With r2SCAN+U, we obtain for MnFeIn2O6 (R3m, #160) a bulk modulus K of 187 GPa.

Calculations on Co13Ir4B2 (Cmmm, #65) with r2SCAN yield a formation enthalpy of 0.03 eV per atom.